ZrOS (P213) was studied in DFT-LDA, where its unit-cell parameter a equals 5.618 Å. In experiments on it, a = 5.696 Å. Within r²SCAN, Sn_{Ga} (6-fold site) in alpha-Ga₄GeO₈ (1 out of 8) is found to have a substitution energy of 2.6 eV. ZrBr3Cl (P1) was studied in PBE+D3(BJ), where its alloy formation enthalpy from the P2/c parent compounds ZrCl₄ and ZrBr₄ equals 2.231 meV per atom. Within GGA-PBE, Si(001) surface (21.7 Å layer with hydrogen surface passivation) is found to have an EA of 3.9 eV. Zn_{Li} in ilmenite-type LiNbO₃ (1 out of 8) was studied in GGA-PBEsol, where its unit-cell parameter a equals 5.193 Å, its c lattice constant equals 14.12 Å, its average distance from the dopant site to its 6 nearest neighbors equals 2.141 Å and its lattice volume change on a per-atom basis equals -0.312 %. ZrTiSi₂ (zirconium titanium silicide) (Pmc2₁) was studied in GGA-PBEsol, where its density of states N(E) averaged over approximately EF ± 0.2 eV equals 0.292 states/eV per atom. The (112̄0) surface plane of Ga₃AlAs₄ (gallium aluminum arsenide) (P3m1) (t_film = 10.0 Å) was studied in rev-vdW-DF2, where its ionization potential equals 5.3 eV. V_{Si}⁰ (site 1 of 3) in Ti₂Si₃C₅ (P3m1) (30-atom supercell) was studied in r²SCAN (remark: doubtful), where its total magnetization of the cell equals 1.953 Bohr magnetons. Li₄Cl₃Br(112̄0) surface (R3̄m) (t_film = 9.3 Å) was studied in HSE, where its calculated smallest direct gap equals 5.687 eV. Within GGA-PBEsol, LaCo₂Ge₂ (lanthanum cobalt germanide) (I4/mmm) is found to have a density of states N(E) averaged over approximately EF ± 0.4 eV of 0.875 states/eV per atom. β-Co was studied in GGA-PBEsol, where its unit-cell parameter a equals 3.477 Å. As measured, it has a = 3.55 Å (fcc (β), 293 K). Within r²SCAN, the (010) surface plane of Cu-Ni-Sn compound Cu₂NiSn (P2₁/m) (t_film = 4.3 Å) is found to have a density of states N(E) averaged over approximately EF ± 0.2 eV of 0.602 states/eV per atom.